Simulation summary

orthorhombic ZrTa2Ti3Sn3 [Amm2] was studied in BEEF-vdW, where its mean density of states in a window of roughly ±0.2 eV centred on EF equals 0.750 states/eV per atom.
anti-CdCl2-type Y2C was studied in vdW-DF-C09, where its mean density of states in a window of roughly ±0.2 eV centred on EF equals 0.926 states/eV per atom and its mean Fermi velocity ⟨vF⟩ equals 2.255 10⁵ m/s.
rhombohedral Pr2SeH4 [R-3m] was studied in DFT-r2SCAN, where its mean density of states in a window of roughly ±0.2 eV centred on EF equals 1.576 states/eV per atom, its electron spin polarization in an energy window around EF equals 99.99 % and its maximum spin magnetic moment on a single atom equals 1.851 Bohr magnetons.
Eu3SnSeTe3 [R3m] was studied in mTASK, where its mean density of states in a window of roughly ±0.2 eV centred on EF equals 0.508 states/eV per atom, its electron spin polarization in an energy window around EF equals 100 % and its maximum spin magnetic moment on a single atom equals 6.796 Bohr magnetons.
Within optB88-vdW, orthorhombic ordered Sn0.5Si0.5C [Pmm2] is found to have a mean density of states in a window of roughly ±0.2 eV centred on EF of 0.324 states/eV per atom and a mean Fermi velocity ⟨vF⟩ of 6.145 10⁵ m/s.
Within DFT-r2SCAN, cubic Ru2NiAl [Fm-3m] is found to have a mean density of states in a window of roughly ±0.2 eV centred on EF of 1.093 states/eV per atom and a mean Fermi velocity ⟨vF⟩ of 2.809 10⁵ m/s.
Within DFT-r2SCAN, rhombohedral Mg3VNi4 [R-3m] is found to have a mean density of states in a window of roughly ±0.2 eV centred on EF of 0.744 states/eV per atom.
Au4InSb3 [Cmmm] (+0.75% biaxial strain in the (010) plane) was studied in BEEF-vdW, where its mean density of states in a window of roughly ±0.2 eV centred on EF equals 0.501 states/eV per atom, its E_strain equals 1.057 meV per atom and its direction-averaged in-plane stress σip (positive for tension) equals 0.928 GPa.